Simulation summary

At the r2SCAN meta-GGA level, the (101) surface of Ba2La4As3N2 (I4/mmm) (14.3 Å film) shows a workfunction of 1.65 eV.
According to DFT-LDA, an ultrathin sheet of PtPdSe$_4$ (C2/m) (1 layer) has an IP of 5.71 eV.
At the optB88-vdW level, the neutral lithium interstitial (Li$_{\mathrm{i}}$) in ordered Mg$_{0.4}$Cd$_{0.6}$Se$_{0.4}$Te$_{0.6}$ (Cm) (30-atom cell) shows a computed widest DOS gap near the Fermi level E$_F$ of 0.947 eV and a computed energy gap between occupied and unoccupied states of 0.000 eV.
According to HSE06 hybrid DFT, BaSrMgPd (R3m) (remark: doubtful) has an average Fermi velocity of 4.056 10⁵ m/s.
According to DFT (PBEsol), Na substituting for Ti in B11 TiAu (P4/nmm) (12.5% Na) has a D(E) averaged from about 0.4 eV below to about 0.4 eV above E$_F$ of 0.857 states/eV per atom.
At the GFN1-xTB (tight binding) level, a neutral silicon vacancy (V$_{\mathrm{Si}}$) (site 7 of 7) in ordered Ge$_{1.5}$Si$_{3.5}$C (P3m1) (48-atom cell) shows a D(E) averaged from about 0.4 eV below to about 0.4 eV above E$_F$ of 0.248 states/eV per atom.
According to HSE06 hybrid DFT, mercury-site indium (In$_{\mathrm{Hg}}$) in CsNaHgS$_2$ (Cmme) (1 in 6) has a computed widest DOS gap near the Fermi level E$_F$ of 1.541 eV, a computed energy gap between occupied and unoccupied states of 1.034 eV, a net μ$_{spin}$ per cell of 1 μB and a maximum spin magnetic moment on a single atom of 0.251 μB.
According to DFT (PBEsol), Cd11RuTe12 (C2) (remark: doubtful: the moment doesn't fit the electron count, so bands are partly filled on this k-mesh) has a computed energy gap between occupied and unoccupied states of 0.000 eV.